Task: estimate the r2SCAN+rVV10 result for the WF6/IrO2(110) adsorption system with a bare substrate (adsorbed as the whole molecule, 0.83 per square nanometre) (remark: partly dissociated, with a bond stretched by over 18%; the thin slab distorts).
Answer: sum of the net atomic Bader charges over the adsorbate -0.20 e and Φ(with adsorbate) − Φ(without adsorbate) 0.79 eV

Task: estimate the r2SCAN+rVV10 on rescaled rev-vdW-DF2 geometries result for Sn in place of one Mo atom 2.3 Å below the Mo/Si-terminated tetragonal MoSi2(110) surface (remark: the same calculation in rev-vdW-DF2 missed its lab check on pure metals).
Answer: ΔE_sub for host + α-Sn(s) → Sn-substituted host + Mo(s) 5.10 eV and ΔE_seg (this site minus the equivalent site at 4.6 Å depth) -0.98 eV

Q: What does optB86b-vdW on r2SCAN geometries give for Ge migration by the vacancy mechanism in Mo2C [Pbcn] (on Mo's site, paired with a vacancy of Mo, axes a < c < b) (remark: not checked against measurements; activation energies built on it missed their lab check)?
A: The migration energy along [001] is 3.42 eV, the upper bound on the migration barrier within the (010) plane is 3.45 eV, the upper bound on the migration barrier for three-dimensional diffusion is 3.49 eV and the peak energy of the highest impurity–vacancy exchange step, measured from the most strongly bound impurity–vacancy pair is 3.45 eV.

Q: What does r2SCAN ΔSCF on HSE06 geometries give for an O atom (bonded to 3 Al at 1.71 to 1.87 Å; 1.8 Å from the defect's centre; 1.5 Å into the amorphous Al2O3 from the interface) at an O vacancy with added 2 H (charge 0; 2.2 Å into the amorphous Al2O3 from the interface) in a stack of amorphous Al2O3/amorphous SiO2 heterostructure (remark: atoms' shifts narrowly missed their lab check; one small model of the interface)?
A: The defect-induced shift in the O 1s binding energy of the same atom is 0.22 eV.